We ran rev-vdW-DF2 on the elementary step SiHCl₃* → SiHCl₂* + Cl* on the Cl-precovered (8.7 per nm²) Si-terminated NiSi₂(111) surface (periodic surface cell of 1.15 square nanometres) (remark: this method missed its lab check on clean surfaces' barriers; the surface itself rearranges; the layer rearranges into a higher form than its reference, and a lower one may exist; an adsorbed state may be short-lived; the barrier may be too high, as the path starts above the reactants' lowest state) and found that its reverse activation barrier from the separately adsorbed products is 0.98 eV.